DFT results

formula & space group & functional & result \\
\hline
RbMnP & P4/nmm & r²SCAN+rVV10 & shear modulus G 21 GPa; E 51 GPa \\
MoNi3Ti4 & Cmmm & r2SCAN & average volume per atom 13.9 Å^3/atom \\
Co5Ge & C2/m & r2SCAN & net spin moment 1.46 μB/atom \\
GeAs2S & P-3m1 & rev-vdW-DF2 & ρ 4.69 g/cm^3; formation energy ΔE_cp relative to the most competing phases 35 meV per atom; Fermi-level density of states 0.12 per eV per atom \\